First-principles data

When orthorhombic Cu2CdSnTe2S2 (Fmm2) is calculated with the study of doping limits (r2SCAN+rVV10, against HSE06's band edges), the n-type doping limit below the conduction-band bottom is 0.16 eV, the p-type doping limit above the valence-band top is -0.11 eV and the lower doping limit is -0.11 eV.